Computed values

According to r2SCAN+rVV10, the (001) surface of SrLaBi2S6 (space group P21/c) (ending in Bi (out of BiS) over S, S (out of BiS) and Sr) has a work function φ of 4.2 eV. At the DFT-r2SCAN level, the (100) surface of W10O29 (space group P2/m) (ending in O over WO, O, O and O) shows a work function φ of 6.0 eV. According to DFT-r2SCAN, the GaMgNd (0001) surface (space group No. 189) (terminated by Mg3Ga2 over Nd3Ga) has a work function φ of 3.6 eV. According to DFT-r2SCAN, the (110) surface of rock-salt TiN (space group Fm-3m) (ending in half a plane of TiN over TiN) has a work function φ of 2.8 eV. In the lab, TiN (Fm-3m) shows a work function of 3.74 eV (approximate value). At the DFT-r2SCAN level, the Ga3Y10Sb3 (0001) surface (space group No. 189) (terminated by 2 Y over Y3Ga3) shows a work function φ of 2.6 eV. According to DFT-r2SCAN, the InMnNi2 (111) surface (space group No. 225) (terminated by Mn over Ni) has a work function φ of 3.8 eV. According to DFT-r2SCAN, the Ti3B4 (011) surface (space group No. 71) (terminated by Ti over Ti and B) has a work function φ of 3.7 eV. According to DFT-r2SCAN, the sigma-phase AlNb2 (110) surface (terminated by a half layer of Al over Nb) has a work function φ of 4.2 eV. According to DFT-r2SCAN, the C15 Ni2Zr (111) surface (terminated by a half layer of Zr over Ni) has a work function φ of 4.2 eV. According to DFT-r2SCAN, the (010) surface of Zn5Al3 (space group Cmmm) (ending in Zn3Al over Zn2Al2) has a work function φ of 4.5 eV. At the DFT-r2SCAN level, the Sn7Co2La3 (010) surface (space group No. 65) (terminated by LaSn over 2 Sn) shows a work function φ of 3.2 eV. At the DFT-r2SCAN level, the SnZnCa (0001) surface (space group No. 194) (terminated by Ca over ZnSn) shows a work function φ of 2.8 eV. According to DFT-r2SCAN, the Ta6YC3S6 (010) surface (space group No. 12) (terminated by Ta2CS2 over YTa2CS2) has a work function φ of 4.3 eV. At the DFT-r2SCAN level, the CoSc6Sb2 (11-20) surface (space group No. 189) (terminated by Sc over 2 Sc) shows a work function φ of 3.1 eV. According to r2SCAN+rVV10, the Y3SbTe2 (011) surface (space group No. 71) (terminated by a half layer of Te over Y and Sb) has a work function φ of 3.6 eV. According to DFT-r2SCAN, the GaPd5As (001) surface (space group No. 123) (terminated by As over 2 Pd) has a work function φ of 5.0 eV. At the DFT-r2SCAN level, the AgCu7 (110) surface (space group No. 225) (terminated by a half layer of Cu over Cu3Ag) shows a work function φ of 4.5 eV. At the DFT-r2SCAN level, the GaZn2RuBa (100) surface (space group No. 123) (terminated by BaZn over RuZnGa) shows a work function φ of 3.1 eV. According to DFT-r2SCAN, the Ga2Co3La (0001) surface (space group No. 191) (terminated by La2Ga6 over LaCo9) has a work function φ of 4.0 eV. According to DFT-r2SCAN, the CuLa3 (010) surface (space group No. 63) (terminated by La over 2 La) has a work function φ of 3.1 eV. According to DFT-r2SCAN, the ZrErSb (101) surface (space group No. 139) (terminated by a half layer of Zr over Er) has a work function φ of 3.1 eV. According to DFT-r2SCAN, the Rh3NbMg2 (0001) surface (space group No. 164) (terminated by a half layer of Rh over Mg) has a work function φ of 4.0 eV. According to DFT-r2SCAN, the AgGe2As3 (110) surface (space group No. 9) (terminated by As over Ag) has a work function φ of 4.6 eV. According to DFT-r2SCAN, the A15 PtMo3 (110) surface (space group No. 223) (terminated by a half layer of Mo over Mo and Pt) has a work function φ of 4.2 eV. At the DFT-r2SCAN level, the IrRhY (001) surface (space group No. 74) (terminated by Y over 2 Ir) shows a work function φ of 3.1 eV. According to r2SCAN+rVV10, the NiLa2Sb (100) surface (space group No. 62) (terminated by Sb over La) has a work function φ of 3.3 eV. According to DFT-r2SCAN, the (001) surface of CrFe3Al2 (space group Cmmm) (ending in 3 Al over 3 Fe) has a work function φ of 3.7 eV. At the DFT-r2SCAN level, the ZnCu2Ni (100) surface (space group No. 123) (terminated by CuZn over NiCu) shows a work function φ of 4.2 eV. At the DFT-r2SCAN level, the Zn8TiZr3 (10-11) surface (space group No. 160) (terminated by Zn over Zr, 3 Zn and Ti) shows a work function φ of 4.0 eV. At the DFT-r2SCAN level, the (100) surface of Mn2FeAl3 (space group P4/mmm) (ending in 3 Al over Mn2Fe) shows a work function φ of 4.0 eV. At the r2SCAN+rVV10 level, the La6AsTe3S2 (010) surface (space group No. 12) (terminated by La2TeS over La2AsTe) shows a work function φ of 2.5 eV. According to DFT-r2SCAN, the Ga3Co (001) surface (space group No. 136) (terminated by a half layer of Ga over Ga) has a work function φ of 4.2 eV.